We ran DFT (r2SCAN) on amorphous B24Co56Hf12Zr8 alloy (remark: a learned potential made the glass) and found that its mass density ρ_m is 9.251 g cm⁻³, its average bond length is 2.514 Å and its formation energy is -0.183 eV/atom.
When amorphous Ge46Ga15Te39 is calculated with r²SCAN with HSE06's shift (remark: a learned potential made the glass; this method failed a lab check: Tauc gap, between like materials), the calculated E_g (Tauc) is 0.586 eV.